Simulation summary

[r²SCAN+rVV10] ferroelectric orthorhombic (Pca2_1) Hf₀.₅Zr₀.₅O₂(001) sandwiched between ZrN(110) electrodes under short-circuit conditions, 8 cation planes thick, ordered alloy, rock-salt ZrN strained to fit the film, abrupt single-domain model, polarization counted from cubic fluorite, at the interface that the polarization points away from (remark: not checked against measurements; the electrode is strained by up to 6.4%; an electrode reconstructed; the film reconstructed here): density of atomic contacts across the interface between film-side Hf and electrode-side Zr = 8.8 per nm², min. contact length (film Hf to electrode Zr) = 3.19 Å, mean contact distance d(Hf_film–Zr_electrode) = 3.71 Å